Computed values

1. GaF3(01-12) at its fivefold site, ligand transfer F* + BCl3 → Cl* + BFCl2, which hands Cl to a top Ga atom (originally bonded to 5 F; already with 1 Cl in place of as many F), 2.01 nm² cell: r²SCAN+rVV10 (remark: not checked against measurements; other bonds change too) reaction energy from the separated reactants to the adsorbed products, before desorption -1.18 eV
2. aqueous hydrolysis of the germanium model compound GeF3-GeH3 at the Ge-Ge bond, +3 explicit H2O, pure H2O, associative: LC-ωPBE-D3(BJ)/SMD//B3LYP-D4 (remark: this method missed its lab check) Gibbs free energy change from the separated reactants to the product complex at 25 °C 20.7 kJ/mol
3. short-circuited asymmetric capacitor of tetragonal PbTiO3 (001) (P4mm) on SrRuO3(001) with SrO termination, topped by Pd(001), 17 cation planes thick, ending in TiO2, cubic perovskite SrRuO3 and fcc Pd strained to fit the film, abrupt single-domain model: r²SCAN+rVV10 (remark: not checked against measurements) lower principal strain of the bottom electrode to fit the film (positive if tensile) -1.0 %, higher principal strain of the bottom electrode to fit the film (positive if tensile) -1.0 %, lower principal strain of the top electrode to fit the film (positive if tensile) -0.5 %, higher principal strain of the top electrode to fit the film (positive if tensile) -0.5 %
4. C_i near SiO2/4H-SiC on the polar (0001) and (0001̄) faces (model 3), 1.5 Å into 4H-SiC from interface 1 (Si-face (0001), SiO2/4H-SiC), 2 C + 1 Si bonds at q = +2, 1 C + 3 Si bonds at q = -2: HSE06 (remark: one site in one model; shallow levels aren't counted; the defect moves or rebonds away from this site; its depth differs with its charge) favoured charge state with the Fermi energy at the 4H-SiC VBM 2 e, equilibrium defect charge with EF aligned to the bottom of the conduction band of 4H-SiC -2 e
5. amorphous In-Ga-Zn oxide (In:Ga:Zn = 4:1:1), In atom (neighbours O at 2.11, 2.21, 2.22 and 2.23 Å; H at 1.80 Å; nearest metal In at 3.29 Å; 1.8 Å from the defect) at interstitial H (charge -1; as H on metal; nearest metals In at 1.8 Å, In at 3.1 Å, In at 3.4 Å, In at 3.5 Å and In at 3.5 Å): HSE06 ΔSCF on r²SCAN geometries (remark: not checked against measurements; a learned potential made the glass; usually not the lowest form at this charge; without the cell's charged background, about 0.2 eV higher per unit of positive charge) In 3d chemical shift in binding energy, referenced to the average of all In sites in the defect-free film -0.31 eV
6. AlCTi2 (No. 194), fluorine trapped by the titanium vacancy, F coordinated by 3 Ti, one Al displaced from its lattice site onto the Ti sublattice, vacancy formation energy included, referenced to F2 gas and elemental Ti: PBEsol on rescaled r²SCAN geometries (remark: not checked against measurements) solution energy without ZPE correction -0.27 eV, ZPE-corrected solution energy (ZPE from r2SCAN) -0.24 eV
7. substitutional Al on an Ga site near the amorphous Al2O3/amorphous InGa3Zn2O8 interface, 2.1 Å into the amorphous InGa3Zn2O8 from interface 1, at a site bonded to 4 O, Fermi level at the VBM of amorphous InGa3Zn2O8, against fcc Al and α-Ga: HISS (remark: one site in one model; a hybrid's energy for a metal is a doubtful reference; not checked against measurements) defect formation energy in charge state 0 -2.87 eV
8. a-Ga-Zn-O (cation ratio Ga:Zn = 1:5), O atom (bonded to 2 Ga and 1 Zn; 3.60 Å from the defect) at an O vacancy (charge 0; the missing O was bonded to 2 Ga and 1 Zn; nearest metals Ga at 1.6 Å, Ga at 1.8 Å, Zn at 2.5 Å, Zn at 3.0 Å and Zn at 3.4 Å): r2SCAN (remark: not checked against measurements; a learned potential made the glass; with the core hole its sign may differ) initial-state O 1s binding energy relative to the average for oxygen in the defect-free film -0.02 eV, initial-state ΔBE(O 1s) vs. the same atom without the defect -0.03 eV